Calculations on CoMn5O4 (P4mm, no. 99) with r2SCAN, with independent particles yield an Im(ñ) of the film at 193 nm of 1.08 and a film n at 193 nm of 1.82. Calculations on platinum cobaltate (R-3m, no. 166) with r2SCAN, with independent particles yield an Im(ñ) of the film at 193 nm of 1.52, a film n at 193 nm of 1.81 and a thickness for OD 3 at 193 nm of 70 nm. Calculations on DyTiNbO6 (P21/c, no. 14) with r2SCAN with the gap of HSE06, with independent particles yield an Im(ñ) of the film at 193 nm of 1.43 and a film n at 193 nm of 2.73. Calculations on Y2Ir3Ge5 (P4/mnc, no. 128) with r2SCAN, with independent particles yield an Im(ñ) of the film at 193 nm of 2.38, a film n at 193 nm of 2.02 and a thickness for OD 3 at 193 nm of 44 nm. Calculations on Mg5ZrTa2N8 (Cm, no. 8) with r2SCAN with the gap of HSE06, with independent particles yield an Im(ñ) of the film at 193 nm of 1.48 and a film n at 193 nm of 2.94. Calculations on hexagonal PtSn with r2SCAN, with independent particles yield an Im(ñ) of the film at 193 nm of 2.07, a film n at 193 nm of 1.41 and a thickness for OD 3 at 193 nm of 53 nm. Calculations on Na2Mo2O7 (Cmce) with r2SCAN with the gap of HSE06, with independent particles yield an Im(ñ) of the film at 193 nm of 1.49 and a film n at 193 nm of 2.37. Calculations on NbIr2B2 (C2/m) with r2SCAN, with independent particles yield an Im(ñ) of the film at 193 nm of 2.14, a film n at 193 nm of 2.00 and a thickness for OD 3 at 193 nm of 49 nm. With r2SCAN with the gap of HSE06, with independent particles, we obtain for CaNb2O4 (Pbcm, no. 57) an Im(ñ) of the film at 193 nm of 0.92 and a film n at 193 nm of 1.26. Calculations on NaCa3Gd4Ti3Ta4NbO28 (P2/m) with r2SCAN with the gap of HSE06, with independent particles yield an Im(ñ) of the film at 193 nm of 1.17 and a film n at 193 nm of 2.30. With r2SCAN with the gap of HSE06, with independent particles, we obtain for Si7Se12S2 (I-4) an Im(ñ) of the film at 193 nm of 1.19 and a film n at 193 nm of 2.25. Calculations on La2SnO2S2 (R-3m, no. 166) with r2SCAN with the gap of HSE06, with independent particles yield an Im(ñ) of the film at 193 nm of 2.21 and a film n at 193 nm of 1.72.